[HSE06] trigonal CdZn7S7Se (space group P3m1): a = 3.884 Å, lattice parameter c = 25.66 Å
[PBEsol] Cs2BrClF12 (space group R-3): average volume per atom = 17.9 Å^3/atom
[HSE06+D3(BJ)] HfNb2Se6 (space group C2/m), sheet, 1 layer: calculated electronic band gap = 0.00 eV
[HSE06] hexagonal Y2PtAs2 (space group P63mc), (11-20) face, 8.5-Å-thick slab: VBM depth below vacuum = 3.99 eV
[r2SCAN+D3(BJ)] orthorhombic ScAgSe2 (space group P212121), (1 0 0) face, 4.0-Å-thick slab: electron affinity (EA) = 3.94 eV
[r2SCAN] PtAg (space group P-3m1), (10-11) surface, 9.3 Å film: density of electronic states g(E) within roughly 0.2 eV on either side of the Fermi level = 0.763 states/eV per atom
[HISS] cubic MoO2 (space group Fm-3m), (3 1 1) face, 8.9-Å-thick slab: calculated electronic band gap = 2.81 eV
[MACE-MPA-0 (machine-learned potential)] MgCdTe2 (space group I-42d): elastic stiffness coefficient c44 = 17.30 GPa, Voigt-Reuss-Hill Poisson ratio ν_VRH = 0.338, polycrystalline longitudinal sound velocity = 3.260 km/s, transverse acoustic velocity vT in polycrystalline form = 1.613 km/s, Debye temperature from elastic constants = 163.8 K
[PBEsol] VW, film with its surfaces parallel to the (001) planes, slab thickness ca. 9 Å, Miller indices {110} in the underlying cubic lattice, Ti substitution at the outermost V positions: average nearest-neighbor distance ⟨dNN⟩ = 2.627 Å, geometric thickness (center to center of the outermost atoms) = 6.590 Å, dNN between a substituted site and the rest of the film = 2.640 Å
[HSE06] rhombohedral Al2AsSb (space group R-3m), (0 1 0) face, 7.6-Å-thick slab (remark: doubtful: it includes the strain energy of another functional's geometry): surface formation energy = 0.59 J/m2
[PBEsol] tetragonal SrIrCoSi2 (space group I-4m2): formation energy from the elements = -0.73 eV/atom
[r2SCAN+D3(BJ)] Ga6Al2Se5S3 (space group P3m1): calculated widest DOS gap near the Fermi level EF = 1.339 eV, calculated E_LUMO − E_HOMO = 1.339 eV
[PBEsol] monoclinic AgCuAu2Sn2 (space group C2/m), Pd replacing Ag, substitution level 1/6: density of electronic states g(E) within roughly 0.4 eV on either side of the Fermi level = 0.322 states/eV per atom
[PBEsol] tetragonal CaMg2Cu4 (space group I4/mmm), (1 0 0) face, 13.1-Å-thick slab: WF = 4.05 eV
[vdW-DF-C09] monoclinic Cs2CaZn2Se2S2 (space group C2/m): formation energy from the elements = -1.47 eV/atom
[HSE06] tetragonal Cd3Zn2S3Te2 (space group I-4m2): a = 4.227 Å, lattice parameter c = 29.96 Å, ρ = 5.084 g/cc, average nearest-neighbor distance ⟨dNN⟩ = 2.537 Å, minimum nearest-neighbour distance = 2.438 Å